Computed values

| Crystal | Symmetry | System | Theory | Remark | Result |
|---|---|---|---|---|---|
| Ta2NbC2Si | I4mm | - | MACE-MPA-0 (machine-learned potential) | - | volume 14 Å³/atom |
| monoclinic La3Y3Bi3TeSe2 | Cm | - | HSE | - | volume 31 Å³/atom |
| orthorhombic Cs2Pb2I3Cl2Br | Amm2 | - | BEEF-vdW | - | formation energy -1.4 eV/atom |
| wolframite-type ScTaO4 | P2/c | -1% uniaxial strain along [010] | evGW@r2SCAN | - | calculated smallest direct gap 6.805 eV |
| Ni2In | Fd-3m | on the lattice of Cu2In | HSE | doubtful: the run may have ended in a false, metastable or unconverged electronic or spin state | lowest optical phonon at the zone centre (negative if imaginary) 110.3 cm⁻¹ |
| tetragonal intermetallic Ti2MoAu | P4/mmm | - | PET-OMAD-S (machine-learned potential) | without LO-TO splitting | highest zone-center phonon 303 cm-1 |
| tetragonal gallium niobate (GaNbO4) | I-4m2 | - | SCAN+rVV10 | - | hole mass (harmonic mean over directions) 1.267 m_e |
| 3R beta-CuCNS | R3m | +1% uniaxial strain along [11-20] | r²SCAN | - | energy relative to the unstrained cell 0.199 meV/atom; uniaxial stress, positive in tension 0.373 GPa |
| tetragonal silver cadmium indium selenide (AgCd2InSe4) | I-42m | - | PBEsol+D3(BJ) | doubtful: it includes the strain energy of another functional's geometry | formation energy -0.4 eV/atom |
| tetragonal intermetallic VGaFe2 | P4/mmm | - | GGA-PBEsol | - | elastic constant C13 176.5 GPa; elastic constant C33 376.4 GPa; elastic constant C44 142.9 GPa; Poisson's ratio (Hill average) 0.277; longitudinal speed of sound in a polycrystal 6.938 km/s; transverse speed of sound in a polycrystal 3.851 km/s |
| tetragonal palladium nickel silicide (Pd3NiSi2) | P-4m2 | - | r²SCAN | - | volume 15 Å³/atom |
| orthorhombic barium zincate (BaZnO2) | Cmcm | external pressure of 8 GPa | r²SCAN | doubtful: differences from other cells or methods may come from unequal k-meshes, smearings or other settings; without LO-TO splitting | highest zone-center phonon 709 cm-1 |